Compound  Case  Method  Remark  Result
initially unpassivated gold (111) surface with fluorine adsorbed to an areal density of 27.5 atoms/nm²  reaction F(g) → F(surface), 0.87 nm² cell  rev-vdW-DF2//r2SCAN+rVV10  r2SCAN+rVV10 missed its lab check; a rebuilt layer, which a real surface needn't reach  coverage-averaged reaction energy, 0 → this coverage -2.69 eV
initially unpassivated iridium (100) surface with chlorine adsorbed to an areal density of 10.2 atoms/nm²  reaction HCl(g) → Cl(surface) + 1/2 H2(g), 1.18 nm² cell  RPBE//r2SCAN+rVV10  r2SCAN+rVV10 missed its lab check  coverage-averaged reaction energy, 0 → this coverage -0.23 eV
Ge(111), with one H on each top Ge atom, after adsorbing 21.7 O per nm²  reaction H2O(g) → O(surface) + H2(g), 1.25 nm² cell  RPBE//r2SCAN+rVV10  r2SCAN+rVV10 missed its lab check on metals; a rebuilt layer, which a real surface needn't reach  coverage-averaged reaction energy, 0 → this coverage 0.19 eV
Si(111), with one F on each top Si atom, after adsorbing 6.9 F per nm²  reaction HF(g) → F(surface) + 1/2 H2(g), 1.15 nm² cell  RPBE//r2SCAN+rVV10  r2SCAN+rVV10 missed its lab check on metals; a rebuilt layer, which a real surface needn't reach  coverage-averaged reaction energy, 0 → this coverage -0.73 eV
initially bare Nb(110), after adsorbing 6.5 I per nm²  reaction I(g) → I(surface), 0.92 nm² cell  RPBE//r2SCAN+rVV10  r2SCAN+rVV10 missed its lab check  coverage-averaged reaction energy, 0 → this coverage -3.07 eV
initially bare InP(110), after adsorbing 10.9 H per nm²  reaction 1/2 H2(g) → H(surface), 1.47 nm² cell  rev-vdW-DF2//r2SCAN+rVV10  r2SCAN+rVV10 missed its lab check on metals; a rebuilt layer, which a real surface needn't reach  coverage-averaged reaction energy, 0 → this coverage -0.05 eV; average ΔE of reaction over the coverage range from 8.2 per nm² to the present coverage 0.31 eV
rearranged form of bare monoclinic ZrO2(001), after replacing 5.6 O per nm² by 2 Cl each  reaction O(surface) + Cl2(g) → 2 Cl(surface) + 1/2 O2(g), 1.07 nm² cell  rev-vdW-DF2//r2SCAN+rVV10  not checked against measurements; a rebuilt layer, which a real surface needn't reach  coverage-averaged reaction energy, 0 → this coverage -0.53 eV
α-quartz SiO2(10-10) with 7.6 vicinal silanols per nm², after adsorbing 6.1 HCl per nm²  reaction HCl(g) → HCl(surface, split or whole), 1.31 nm² cell  rev-vdW-DF2//r2SCAN+rVV10  not checked against measurements  coverage-averaged reaction energy, 0 → this coverage -0.38 eV; average ΔE of reaction over the coverage range from 4.6 per nm² to the present coverage -0.31 eV
initially bare diamond(100), with symmetric dimers (2×1), after adsorbing 7.9 Cl per nm²  reaction Cl(g) → Cl(surface), 1.01 nm² cell  r2SCAN+rVV10  this method missed its lab check on metals; r2SCAN+rVV10's magnetism here may be an artefact  coverage-averaged reaction energy, 0 → this coverage -3.48 eV
Al₂O₃ (amorphous, initially bare) after O → S substitution at 14.4 nm⁻²  reaction O(surface) + H2S(g) → S(surface) + H2O(g), 1.11 nm² cell  HSE06//r2SCAN+rVV10  not checked against measurements; a rebuilt layer, which a real surface needn't reach; one patch of a glass that a learned potential made; the slab may be too thin  coverage-averaged reaction energy, 0 → this coverage 0.74 eV; average ΔE of reaction over the coverage range from 9.9 per nm² to the present coverage 0.92 eV
initially bare GaN(10-10), after adsorbing 6.1 H per nm²  reaction 1/2 H2(g) → H(surface), 0.99 nm² cell  r2SCAN+rVV10  not checked against measurements  coverage-averaged reaction energy, 0 → this coverage -0.97 eV; average ΔE of reaction over the coverage range from 4.1 per nm² to the present coverage -0.89 eV
Si–Co–Si-terminated CoSi₂(111) dosed from the pristine state to 8.2 adsorbed Cl per nm²  reaction Cl(g) → Cl(surface), 1.10 nm² cell  RPBE//r2SCAN+rVV10  not checked against measurements  coverage-averaged reaction energy, 0 → this coverage -2.99 eV
initially bare Rh(100), after adsorbing 7.0 Br per nm²  reaction 1/2 Br2(g) → Br(surface), 1.15 nm² cell  r2SCAN+rVV10  this method missed its lab check; its electronic state is in doubt; r2SCAN+rVV10's magnetism here may be an artefact  coverage-averaged reaction energy, 0 → this coverage -2.41 eV; average ΔE of reaction over the coverage range from 3.5 per nm² to the present coverage -2.06 eV
initially unpassivated ruthenium (10-10) surface with sulfur adsorbed to an areal density of 8.7 atoms/nm²  reaction 1/2 S2(g) → S(surface), 0.92 nm² cell  r2SCAN+rVV10  this method missed its lab check; r2SCAN+rVV10's magnetism here may be an artefact  coverage-averaged reaction energy, 0 → this coverage -3.45 eV; average ΔE of reaction over the coverage range from 6.5 per nm² to the present coverage -3.19 eV
H-passivated 4H-SiC(000-1), one H on each outermost C, after 6.1 O per nm² have been taken up  reaction 1/2 O2(g) → O(surface), 0.98 nm² cell  rev-vdW-DF2//r2SCAN+rVV10  r2SCAN+rVV10 missed its lab check on metals; a rebuilt layer, which a real surface needn't reach; on the hexagonally stacked one of this polytype's two terraces; this coverage is unstable against its neighbours, or a lower structure was missed  coverage-averaged reaction energy, 0 → this coverage -2.35 eV; average ΔE of reaction over the coverage range from 2.0 per nm² to the present coverage -2.46 eV
rearranged form of fluorinated hexagonal La₂O₃(0001), with F, after adsorbing 6.7 HF per nm²  reaction HF(g) → HF(surface, split or whole), 1.20 nm² cell  r2SCAN+rVV10  not checked against measurements; a rebuilt layer, which a real surface needn't reach  coverage-averaged reaction energy, 0 → this coverage -1.75 eV; average ΔE of reaction over the coverage range from 5.0 per nm² to the present coverage -1.66 eV